{"formula": "one Hf atom on free-standing monolayer 1H-TaS2 with two S vacancies, one in each face and as close as they can be", "case": "at the transition state for passing through", "xc": "rev-vdW-DF2", "E_def of the sheet [eV]": 3.18}
{"formula": "one Cs atom on free-standing monolayer 1H-TaS2 with one S vacancy in the upper face", "case": "at the transition state for passing through", "xc": "rev-vdW-DF2", "E_def of the sheet [eV]": 6.19}
{"formula": "one Na atom on defect-free freestanding single-layer GaS", "case": "at the highest point of the minimum-energy path through the sheet", "xc": "r2SCAN+rVV10", "E_def of the sheet [eV]": 3.43}
{"formula": "one Pd atom on free-standing monolayer h-BN with a 21.8° tilt boundary of pentagons and heptagons, with N-N bonds", "case": "at the transition state for passing through", "xc": "r2SCAN+rVV10", "E_def of the sheet [eV]": 8.04}
{"formula": "single Ru atom on suspended monolayer h-BN with a six-atom nanopore (one ring missing), 6 rim atoms each saturated by one H", "case": "at the highest point of the minimum-energy path through the sheet", "xc": "r2SCAN+rVV10", "E_def of the sheet [eV]": 4.54}
{"formula": "isolated Ag atom on suspended defect-free single-layer 2H-MoS2, strained 2% biaxially in tension", "case": "at the highest point of the minimum-energy path through the sheet", "xc": "r2SCAN+rVV10", "E_def of the sheet [eV]": 6.41}
{"formula": "one Au atom on free-standing monolayer h-BN with a four-atom hole (one N and its three neighbours) whose 6 rim atoms each carry one H", "case": "at the transition state for passing through", "xc": "r2SCAN+rVV10", "E_def of the sheet [eV]": 0.68}
{"formula": "Ag single atom + 2 V_S2 (adjacent columns) in free-standing 1H-WS2 monolayer", "case": "at the highest point of the minimum-energy path through the sheet", "xc": "r2SCAN+rVV10", "E_def of the sheet [eV]": 2.45}
{"formula": "one scandium atom on an unsupported, defect-free monolayer of 1H-MoSe2", "case": "at the highest point of the minimum-energy path through the sheet", "xc": "r2SCAN+rVV10", "E_def of the sheet [eV]": 6.03}
{"formula": "Mn adatom on a free-standing 1H-MoTe2 monolayer containing a single top-layer Te vacancy", "case": "at the highest point of the minimum-energy path through the sheet", "xc": "r2SCAN+rVV10", "remark": "the path didn't fully converge", "E_def of the sheet [eV]": 1.82}
{"formula": "K adatom on a free-standing 1H-MoS2 monolayer containing a single top-layer S vacancy", "case": "at the highest point of the minimum-energy path through the sheet", "xc": "r2SCAN+rVV10", "E_def of the sheet [eV]": 7.02}
{"formula": "lone manganese adatom on suspended monolayer 1H-WSe2 with one W and three of its coordinating Se atoms missing, cut from the upper surface", "case": "at the highest point of the minimum-energy path through the sheet", "xc": "r2SCAN+rVV10", "E_def of the sheet [eV]": 1.08}